With r²SCAN + defect scattering theory, we obtain for an Al antisite on the Pd site in Al3Pd2 (P-3m1, no. 164) (remark: not checked against measurements) an orientationally averaged specific residual resistivity (dilute limit) of 7.89 μΩ cm per at.%, a dilute-limit defect resistivity per at.% for current along a of 6.11 μΩ cm per at.% and a c-axis residual resistivity per atomic percent in the dilute limit of 11.5 μΩ cm per at.%.
Calculations on MoO(HCl)(NH)Cl3 on Mo/N-terminated β-Mo2N(001) with r²SCAN+rVV10//rev-vdW-DF2 (remark: the same calculation in rev-vdW-DF2 missed its lab check; may include the slab's own magnetism; some starts fell apart, so it may be short-lived) yield a formation energy E_f with respect to solid molybdenum and gaseous HCl, NH3, H2O and H2 of -5.93 eV.
Calculations on the gas-phase dissociation SiF2(NHMe) → SiF(NHMe) + F with CCSD(T)//ωB97X-D3(BJ) (remark: not checked against measurements) yield a bond strength (BDE, 0 K) of 4.47 eV.
Calculations on an O atom (bonded to 2 In and 1 Ga; 3.57 Å from the defect) at an O vacancy (charge 0; the missing O was bonded to 3 In; nearest metals In at 1.8 Å, In at 2.0 Å, In at 2.6 Å, Ga at 3.4 Å and Ga at 4.0 Å) in amorphous In-Ga-Zn-O (In:Ga:Zn = 1:2:1) with LAK on r²SCAN geometries (remark: such values missed their lab check; a learned potential made the glass; includes a lasting rearrangement of the glass) yield a ¹⁷O quadrupole coupling constant (C_Q) of 4.47 MHz.